DFT results

Compound; Space group; System; Theory; Remark; Result
Hf2PSe2; #166; point defect Mo_{Hf}, substitution level 1/14; rVV10; doubtful; ΔE_sub 2.31 eV
B6MoZr2; #191; point defect Ti_{Zr}, substitution level 1/12; MGGAC; doubtful: the cells may be in different spin or electronic states, so their differences needn't come from the stated change; total spin magnetic moment of the cell 0.004 Bohr magnetons
B2Ca3GePd9; #164; point defect S_{B}, substitution level 1/4; PBEsol; -; density of states within about 0.4 eV of the Fermi energy 0.328 states/eV per atom
AuPdZr2; #123; point defect Au_{Pd}^{0}, 32-site supercell; PBEsol; -; density of states within about 0.4 eV of the Fermi energy 0.967 states/eV per atom
BaIrNiZn; #160; point defect Ga_{Zn}, substitution level 1/8; LDA; -; density of states within about 0.4 eV of the Fermi energy 0.730 states/eV per atom
GeIn2O7Sn; #8; -; MACE-MPA-0 (machine-learned potential); -; bulk modulus B_0 98 GPa
Al2Pd(1 1 0) slab; #225; 14.6 Å thick; r²SCAN; -; density of states within about 0.2 eV of the Fermi energy 0.379 states/eV per atom
TiNiSi; P-62m; (10-10) surface, 15.7 Å film; HSE06; -; E_vac − E_F 3.51 eV